{"formula": "In4Cu2Ni", "sg": "R-3m", "case": "+3% isotropic strain within the (0001) plane", "xc": "PBEsol", "lowest q = 0 optical phonon frequency ν_opt (minus sign if imaginary) [cm⁻¹]": 65.38}
{"formula": "TaLi3SSe3", "sg": "R3m", "xc": "SG4", "remark": "doubtful", "harmonic mean of the directional hole effective masses [m_0]": 1.699}
{"formula": "GaHf2N", "sg": "P63/mmc", "xc": "PBEsol", "single-crystal elastic constant C33 [GPa]": 269.5, "single-crystal elastic constant C44 [GPa]": 122.8, "isotropic Poisson ratio (VRH)": 0.242, "aggregate compressional wave velocity V_P [km/s]": 5.087, "aggregate shear-wave velocity V_S [km/s]": 2.969, "θ_D^el [K]": 396.4}
{"formula": "Ba3SSe2", "sg": "P-3m1", "xc": "PBEsol", "formation enthalpy [eV per atom]": -2.10}
{"formula": "CsKAg2O4", "sg": "C2", "xc": "HSE06", "calculated band gap [eV]": 2.94}
{"formula": "SnZnRhRu", "sg": "F-43m", "xc": "SOGGA11", "remark": "without LO-TO splitting", "highest optical phonon frequency at Γ [cm⁻¹]": 193}
{"formula": "PtZr3Se8", "sg": "P-3m1", "case": "under 3 GPa", "xc": "r²SCAN+D3(BJ)", "remark": "without LO-TO splitting", "highest optical phonon frequency at Γ [cm⁻¹]": 278}
{"formula": "ScO2 (scandium dioxide)", "sg": "C2/m", "xc": "r2SCAN", "⟨ε_∞⟩": 4.474, "long-wavelength index of refraction (isotropic average)": 2.115}
{"formula": "GeF2 (germanium difluoride)", "sg": "P212121", "xc": "rVV10", "lowest q = 0 optical phonon frequency ν_opt (minus sign if imaginary) [cm⁻¹]": 53.29}
{"formula": "Na2H4O2BrI", "sg": "Pmm2", "xc": "DD-PBE0", "calculated band gap [eV]": 6.45}
{"formula": "K4GaBr5", "sg": "I4", "case": "+2% biaxial strain in the (001) plane", "xc": "r2SCAN", "perpendicular strain ε_⊥ along the (001) normal [%]": -0.483}
{"formula": "InLaSeS", "sg": "Pm", "xc": "WC", "formation enthalpy [eV per atom]": -1.41}